DD-r2SCAN predicts that Hf at the Mg position in B1 magnesium oxide (lowest-energy configuration for each charge state) (remark: not checked against measurements) has a transition level above valence band (+1/0) of 7.55 eV, a pressure coefficient of the transition level's height above the valence band (+1/0) of 6 meV/GPa and a pressure coefficient of the transition level's depth below the conduction band (+1/0) of 59 meV/GPa. transition-state theory on rev-vdW-DF2//r2SCAN+rVV10 gives bis(tert-butylimido)bis(dimethylamido)molybdenum adsorbed on a full inhibitor layer of aniline (bound by aniline → C6H6N* + ½ H2; 2.6 per nm²) on clean molybdenum (110) surface (supercell area of 1.54 nm²) (remark: not checked against measurements; with estimated vibrations) a log10 of the rate constant of molecular desorption in s⁻¹ (150 °C) of 11.9.